First-principles data

Nb3Rh4In in Pmma / DFT-r2SCAN / unscreened plasma energy of free electrons: 3.02 eV / least unscreened plasma energy over polarisations: 2.65 eV / lowest plasmon: 12.55 eV / plasmonic quality −ε1/ε2 at 633 nm: 0.04 / sunlight absorbed by an opaque piece: 37 % / daylight through a 10 nm film: 17 %
Mg<sub>2</sub>NbRh<sub>4</sub>In in P4/mmm, tetragonal / DFT-r2SCAN / unscreened plasma energy of free electrons: 3.43 eV / least unscreened plasma energy over polarisations: 3.14 eV / lowest plasmon: 14.87 eV / sunlight absorbed by an opaque piece: 45 % / daylight through a 10 nm film: 18 % / width of hyperbolic range: 0.00 eV
BaNi<sub>5</sub>P<sub>3</sub> in Cmcm, orthorhombic / DFT-r2SCAN / unscreened plasma energy of free electrons: 2.62 eV / least unscreened plasma energy over polarisations: 2.06 eV / lowest plasmon: 22.35 eV / plasmonic quality −ε1/ε2 at 633 nm: 0.09 / sunlight absorbed by an opaque piece: 45 % / daylight through a 10 nm film: 31 %
Sr<sub>2</sub>Pd<sub>2</sub>Ag in C2/c, monoclinic / DFT-r2SCAN / unscreened plasma energy of free electrons: 3.48 eV / least unscreened plasma energy over polarisations: 3.00 eV / lowest plasmon: 6.66 eV / plasmonic quality −ε1/ε2 at 633 nm: 0.19 / sunlight absorbed by an opaque piece: 47 % / daylight through a 10 nm film: 40 %
PtAu<sub>2</sub> in P-3m1, trigonal / DFT-r2SCAN / unscreened plasma energy of free electrons: 7.09 eV / least unscreened plasma energy over polarisations: 6.74 eV / plasmonic quality −ε1/ε2 at 633 nm: 0.70 / sunlight absorbed by an opaque piece: 29 % / daylight through a 10 nm film: 28 % / width of hyperbolic range: 0.00 eV
Ca<sub>8</sub>As<sub>5</sub>S in I-4, tetragonal / r2SCAN+rVV10 / unscreened plasma energy of free electrons: 1.65 eV / lowest plasmon: 14.38 eV / sunlight absorbed by an opaque piece: 74 % / daylight through a 10 nm film: 76 % / width of hyperbolic range: 0.00 eV / mean interband ε2 from 800 to 2500 nm: 4.4
AcPd4Al in Cmmm / DFT-r2SCAN / unscreened plasma energy of free electrons: 3.66 eV / least unscreened plasma energy over polarisations: 3.25 eV / lowest plasmon: 11.72 eV / plasmonic quality −ε1/ε2 at 633 nm: 0.30 / sunlight absorbed by an opaque piece: 38 % / daylight through a 10 nm film: 26 %
LiIrB in Fddd, orthorhombic / DFT-r2SCAN / unscreened plasma energy of free electrons: 2.16 eV / least unscreened plasma energy over polarisations: 1.82 eV / lowest plasmon: 17.95 eV / sunlight absorbed by an opaque piece: 55 % / daylight through a 10 nm film: 28 % / width of hyperbolic range: 0.00 eV
Mn<sub>3</sub>Ni<sub>5</sub> in Cmmm, orthorhombic / DFT-r2SCAN / unscreened plasma energy of free electrons: 3.76 eV / least unscreened plasma energy over polarisations: 3.46 eV / lowest plasmon: 11.43 eV / sunlight absorbed by an opaque piece: 37 % / daylight through a 10 nm film: 11 % / width of hyperbolic range: 0.00 eV
La<sub>2</sub>Ir<sub>2</sub>Al<sub>3</sub> in C2/m, monoclinic / DFT-r2SCAN / unscreened plasma energy of free electrons: 3.75 eV / least unscreened plasma energy over polarisations: 2.77 eV / lowest plasmon: 13.81 eV / plasmonic quality −ε1/ε2 at 633 nm: 0.09 / sunlight absorbed by an opaque piece: 44 % / daylight through a 10 nm film: 33 %
CaPd4ZnAl2 in R-3m / DFT-r2SCAN / unscreened plasma energy of free electrons: 5.75 eV / least unscreened plasma energy over polarisations: 4.70 eV / lowest plasmon: 11.81 eV / plasmonic quality −ε1/ε2 at 633 nm: 0.59 / sunlight absorbed by an opaque piece: 30 % / daylight through a 10 nm film: 38 %
PtAg<sub>5</sub> in Cm, monoclinic / DFT-r2SCAN / unscreened plasma energy of free electrons: 7.00 eV / least unscreened plasma energy over polarisations: 6.63 eV / plasmonic quality −ε1/ε2 at 633 nm: 0.81 / sunlight absorbed by an opaque piece: 28 % / daylight through a 10 nm film: 34 % / width of hyperbolic range: 0.00 eV
BaPtZn<sub>2</sub>Sn in I4mm, tetragonal / DFT-r2SCAN / unscreened plasma energy of free electrons: 4.17 eV / least unscreened plasma energy over polarisations: 4.11 eV / lowest plasmon: 11.22 eV / plasmonic quality −ε1/ε2 at 633 nm: 0.28 / sunlight absorbed by an opaque piece: 39 % / daylight through a 10 nm film: 22 %
IrAl6Si2 in P-62m / DFT-r2SCAN / unscreened plasma energy of free electrons: 5.24 eV / least unscreened plasma energy over polarisations: 4.26 eV / lowest plasmon: 18.19 eV / sunlight absorbed by an opaque piece: 38 % / daylight through a 10 nm film: 9 % / width of hyperbolic range: 0.00 eV
Li<sub>2</sub>Y<sub>2</sub>Ge<sub>3</sub> in Cmcm, orthorhombic / DFT-r2SCAN / unscreened plasma energy of free electrons: 2.27 eV / least unscreened plasma energy over polarisations: 1.46 eV / lowest plasmon: 15.11 eV / sunlight absorbed by an opaque piece: 52 % / daylight through a 10 nm film: 23 % / width of hyperbolic range: 0.00 eV
Sc<sub>4</sub>PdCu<sub>3</sub> in P4/mmm, tetragonal / DFT-r2SCAN / unscreened plasma energy of free electrons: 5.40 eV / least unscreened plasma energy over polarisations: 5.16 eV / lowest plasmon: 12.64 eV / plasmonic quality −ε1/ε2 at 633 nm: 0.53 / sunlight absorbed by an opaque piece: 39 % / daylight through a 10 nm film: 55 %
Ag4InGa3 in Imm2 / DFT-r2SCAN / unscreened plasma energy of free electrons: 6.85 eV / least unscreened plasma energy over polarisations: 5.69 eV / lowest plasmon: 10.43 eV / plasmonic quality −ε1/ε2 at 633 nm: 1.0 / sunlight absorbed by an opaque piece: 20 % / daylight through a 10 nm film: 18 %
Nb4AuC2S in P-6m2 / DFT-r2SCAN / unscreened plasma energy of free electrons: 3.67 eV / least unscreened plasma energy over polarisations: 2.77 eV / lowest plasmon: 20.63 eV / plasmonic quality −ε1/ε2 at 633 nm: 0.23 / sunlight absorbed by an opaque piece: 39 % / daylight through a 10 nm film: 26 %
Rh<sub>4</sub>Ir<sub>4</sub>Pt<sub>5</sub> in I4/m, tetragonal / DFT-r2SCAN / unscreened plasma energy of free electrons: 5.62 eV / least unscreened plasma energy over polarisations: 5.26 eV / plasmonic quality −ε1/ε2 at 633 nm: 1.0 / sunlight absorbed by an opaque piece: 17 % / daylight through a 10 nm film: 11 % / width of hyperbolic range: 0.00 eV
CaLa<sub>2</sub>Ag<sub>6</sub> in P6/mmm, hexagonal / DFT-r2SCAN / unscreened plasma energy of free electrons: 4.26 eV / least unscreened plasma energy over polarisations: 3.76 eV / lowest plasmon: 9.86 eV / plasmonic quality −ε1/ε2 at 633 nm: 0.98 / sunlight absorbed by an opaque piece: 33 % / daylight through a 10 nm film: 42 %
Au<sub>5</sub>In<sub>2</sub>Al in Cm, monoclinic / DFT-r2SCAN / unscreened plasma energy of free electrons: 5.63 eV / least unscreened plasma energy over polarisations: 5.30 eV / lowest plasmon: 10.65 eV / plasmonic quality −ε1/ε2 at 633 nm: 0.88 / sunlight absorbed by an opaque piece: 24 % / daylight through a 10 nm film: 22 %
Ru<sub>3</sub>P<sub>2</sub> in P-3m1, trigonal / DFT-r2SCAN / unscreened plasma energy of free electrons: 5.35 eV / least unscreened plasma energy over polarisations: 4.86 eV / sunlight absorbed by an opaque piece: 45 % / daylight through a 10 nm film: 24 % / mean interband ε2 from 800 to 2500 nm: 23
CaNiZnGe<sub>2</sub> in I-4m2, tetragonal / DFT-r2SCAN / unscreened plasma energy of free electrons: 4.90 eV / least unscreened plasma energy over polarisations: 4.72 eV / lowest plasmon: 14.97 eV / sunlight absorbed by an opaque piece: 48 % / daylight through a 10 nm film: 34 % / width of hyperbolic range: 0.00 eV
MgCuGa<sub>2</sub> in Cmcm, orthorhombic / DFT-r2SCAN / unscreened plasma energy of free electrons: 6.32 eV / least unscreened plasma energy over polarisations: 5.80 eV / lowest plasmon: 14.29 eV / plasmonic quality −ε1/ε2 at 633 nm: 0.15 / sunlight absorbed by an opaque piece: 31 % / daylight through a 10 nm film: 11 %